Within r2SCAN+rVV10, an adsorbed titanium cluster of 5 atoms on clean TiN(100) (most stable isomer lying flat on the surface) is found to have a shortest Ti-Ti bond length in the cluster of 2.62 Å, a d$_{min}$ to surface N of 1.94 Å, a net Bader charge of the cluster of 1.86 e, a net Hirshfeld spin moment of the cluster of 3.1 μB and a binding energy of the cluster to the surface, relative to the free cluster in the same frozen geometry (positive if bound) of 12.63 eV.
Within r2SCAN+rVV10, an adsorbed titanium cluster of 3 atoms on clean TaC(100) (most stable isomer lying flat on the surface) is found to have a shortest Ti-Ti bond length in the cluster of 2.65 Å, a d$_{min}$ to surface C of 1.98 Å, a net Bader charge of the cluster of 1.90 e, a net Hirshfeld spin moment of the cluster of 3.4 μB and a binding energy of the cluster to the surface, relative to the free cluster in the same frozen geometry (positive if bound) of 9.58 eV.
Within r2SCAN+rVV10, an adsorbed titanium cluster of 5 atoms on clean TiC(100) (most stable isomer lying flat on the surface) is found to have a shortest Ti-Ti bond length in the cluster of 2.59 Å, a d$_{min}$ to surface C of 2.08 Å, a net Bader charge of the cluster of 3.63 e, a net Hirshfeld spin moment of the cluster of 2.2 μB and a binding energy of the cluster to the surface, relative to the free cluster in the same frozen geometry (positive if bound) of 13.63 eV.
an adsorbed titanium cluster of 3 atoms on clean MgO(100) (most stable isomer lying flat on the surface) was studied in r2SCAN+rVV10, where its shortest Ti-Ti bond length in the cluster equals 2.39 Å, its d$_{min}$ to surface O equals 2.01 Å, its net Bader charge of the cluster equals 0.11 e, its net Hirshfeld spin moment of the cluster equals 2.0 μB and its binding energy of the cluster to the surface, relative to the free cluster in the same frozen geometry (positive if bound) equals 4.02 eV.
Within r2SCAN+rVV10, Ti 4-atom cluster on α-cristobalite SiO$_2$(101) with 4.9 F per square nanometre (most stable three-dimensional or standing geometry) is found to have a shortest Ti-Ti bond length in the cluster of 2.38 Å, a d$_{min}$ to surface F of 2.04 Å, a net Hirshfeld spin moment of the cluster of 4.0 μB and a binding energy of the cluster to the surface, relative to the free cluster in the same frozen geometry (positive if bound) of 3.04 eV.